Task: estimate the rev-vdW-DF2 result for Ta(CH3)2Cl on N-terminated ε-TaN(10-11).
Answer: Ta–Cl bond length in the adsorbate 2.36 Å

Task: estimate the rev-vdW-DF2 result for Ta(CH3CH(CH2)CH3)(CH3)3Cl/Al3Ta(110) (Al-terminated) (remark: some starts fell apart, so it may be short-lived).
Answer: Ta–Cl bond length in the adsorbate 2.67 Å